Computed values

Q: What does DFT (PBEsol) give for B3N2As (P3m1) (at 8 GPa)?
A: The resistivity from phonons at 300 K (in the basal plane) is 13.30 μΩ cm, the resistivity from phonons at 300 K (along c) is 23.70 μΩ cm, the electron-phonon coupling constant λ is 0.440 and the electrons' mean free path at 300 K is 11.26 nm.

Task: estimate the TASK result for TlInCl2F4 (C2/m) (remark: doubtful).
Answer: hole mass (harmonic mean over directions) 1.401 m_e

Task: estimate the DFT (PBEsol) result for Mo3AlGa2Sb3 (Fmm2) (-0.8% biaxial strain in the (100) plane).
Answer: lowest optical phonon at the zone centre (negative if imaginary) 106.0 cm⁻¹

Task: estimate the rVV10 result for Y3BiSe4F4 (P3m1).
Answer: energy of formation -2.55 eV/atom

Task: estimate the PET-OMat-S (machine-learned potential) result for BaAs (P-62m).
Answer: volume 37.0 Å³/atom

Task: estimate the MACE-MPA-0 (machine-learned potential) result for cubic trisilicon tetranitride.
Answer: lowest optical phonon at the zone centre (negative if imaginary) 305.5 cm⁻¹

Task: estimate the optPBE-vdW result for Cs2NaZnF6 (Fm-3m) (at 4 GPa).
Answer: lowest optical phonon at the zone centre (negative if imaginary) 86.14 cm⁻¹

Task: estimate the r2SCAN meta-GGA result for V2W (I4/mmm).
Answer: density 11.24 g/cm³, mean distance to the nearest neighbour 2.630 Å, lattice constant a 3.050 Å, lattice constant c 9.078 Å and mean distance from the V site to its 14 nearest neighbours 2.808 Å

Q: What does PET-MAD-S 1.6 (machine-learned potential) give for B4P2AsSb (R3m)?
A: The shear modulus (Hill average) is 121.7 GPa, the Young's modulus (Hill average) is 284.1 GPa, the elastic constant C11 is 315.6 GPa, the elastic constant C12 is 66.53 GPa, the elastic constant C13 is 39.81 GPa and the elastic constant C33 is 357.7 GPa.

Task: estimate the DFT (PBEsol) result for LaNaOTe (P4/nmm).
Answer: lowest optical phonon at the zone centre (negative if imaginary) 60.59 cm⁻¹, mean electronic relative permittivity 6.285, long-wavelength refractive index (mean over directions) 2.507 and birefringence (extraordinary less ordinary index) -0.116

Q: What does MACE-MPA-0 (machine-learned potential) give for InGa4P2Sb3 (I-4m2)?
A: The energy of formation is -0.20 eV/atom.

Task: estimate the MACE-MPA-0 (machine-learned potential) result for ZnAsP (I2_12_12_1).
Answer: energy of formation -0.05 eV/atom

Q: What does HSE06 hybrid DFT give for ZrNbCN (P4/mmm)?
A: The calculated band gap is 0.00 eV.

Q: What does DFT (PBEsol) give for MgB2C2 (Pnnm)?
A: The volume is 9.2 Å³/atom.

Q: What does r2SCAN meta-GGA give for Sc3GaAlN5 (I4mm) (on the lattice of Sc3InAlN5)?
A: The lowest optical phonon at the zone centre (negative if imaginary) is -148.2 cm⁻¹.

Task: estimate the r2SCAN meta-GGA result for Li2PbI4 (C2/m) (remark: without LO-TO splitting).
Answer: top optical phonon 305 cm-1

Task: estimate the DFT (PBEsol) result for MgTiN2 (Pnma).
Answer: lowest optical phonon at the zone centre (negative if imaginary) 123.7 cm⁻¹, mean lattice thermal conductivity at 300 K 24.16 W/(m K) and mean lattice thermal conductivity at 300 K with a single isotope of each element 24.62 W/(m K)

Task: estimate the r2SCAN meta-GGA result for Ta2WNb2 (I4mm).
Answer: resistivity times mean free path, ρλ (along c) 6.369 10⁻¹⁶ Ω m²

Task: estimate the DFT (PBEsol) result for NaAg3TiS4 (P-43m).
Answer: lowest optical phonon at the zone centre (negative if imaginary) 41.92 cm⁻¹, mean electronic relative permittivity 5.637, mean lattice thermal conductivity at 300 K 2.287 W/(m K), mean lattice thermal conductivity at 300 K with a single isotope of each element 2.293 W/(m K), long-wavelength refractive index (mean over directions) 2.374 and birefringence (extraordinary less ordinary index) 0.000

Q: What does PET-OMAD-S (machine-learned potential) give for Cd2Zn2S3Te (P3m1)?
A: The elastic constant C44 is 15.80 GPa, the Poisson's ratio (Hill average) is 0.353, the longitudinal speed of sound in a polycrystal is 4.016 km/s, the transverse speed of sound in a polycrystal is 1.913 km/s and the elastic Debye temperature is 222.4 K.

Task: estimate the DFT (PBEsol) result for MgAg2SbS4 (I-42m).
Answer: lowest optical phonon at the zone centre (negative if imaginary) 38.43 cm⁻¹

Task: estimate the DFT-LDA result for CuPdNi2Ge2 (P4mm).
Answer: volume 12.9 Å³/atom

Task: estimate the r2SCAN meta-GGA result for CsKPdICl3 (Pm).
Answer: volume 35.8 Å³/atom

Task: estimate the HSE06+D3(BJ) result for ZrTaSnS6 (P3m1) (remark: without LO-TO splitting).
Answer: top optical phonon 396 cm-1